Calculated properties

| crystal | case | functional | remark | result |
|---|---|---|---|---|
| dehydrated surface of amorphous SiO2 with strained, exposed silicon sites and free OH groups at 1.4 nm⁻² | band of the Si-O stretch of O bonded to Hf and Si (mixed with the Hf-O stretch of O bonded to Hf and Si; one mode per cell) at the reacting site after the step O-H* + HfCl4 → O-HfCl3* + HCl, 1.5 nm² cell | rev-vdW-DF2 | such values missed their lab check in r2SCAN+rVV10; one small patch, and a learned potential made the glass; the product may have lower forms | harmonic frequency ω 994 1/cm |
| Si(001)-(2×1) slab with the remaining surface sites passivated by hydrogen | band of the rock of CH3 bonded to Ge (2 modes per cell) at the reacting site after the step SiH3CH3(g) → SiH3* + CH3* (at neighbouring atoms of two dimers in one row (bare Ge and bare Ge)), 2.4 nm² cell | r²SCAN+rVV10 | the product may have lower forms | harmonic vibrational frequency (intensity-weighted average) 793 1/cm; harmonic frequency of the deuterated isotopologue (D replacing H) 602 1/cm |